Simulation summary

MgIn [P4/mmm] by r2SCAN + spin-orbit coupling + Boltzmann transport (remark: the same calculation in r2SCAN missed its lab check) → phonon-limited electron mean free path at 295 K along the a axis, calculated as ρλ divided by the phonon-limited resistivity 14.9 nm, phonon-limited electron mean free path at 295 K along the c axis, calculated as ρλ divided by the phonon-limited resistivity 13.9 nm, a-axis electron mean free path at 295 K (current-weighted average) 15.8 nm, current-weighted electron mean free path along the c axis at 295 K 14.7 nm
amorphous In-Ga-Zn oxide (In:Ga:Zn = 1:1:2), O atom (bonded to 2 In and 1 Zn; 3.47 Å from the defect) at interstitial H (charge -1; as H on metal; nearest metals Zn at 1.5 Å, In at 2.0 Å, In at 3.3 Å, Zn at 3.6 Å and In at 3.7 Å) by r²SCAN (remark: not checked against measurements; a learned potential made the glass; usually not the lowest form at this charge; includes a lasting rearrangement of the glass; without the cell's charged background, about 0.2 eV higher per unit of positive charge; with the core hole its sign may differ) → O 1s binding energy shift in the initial-state approximation, relative to the O mean in the pristine film -0.19 eV, initial-state O 1s core-level binding energy shift relative to the same atom in the defect-free structure -0.18 eV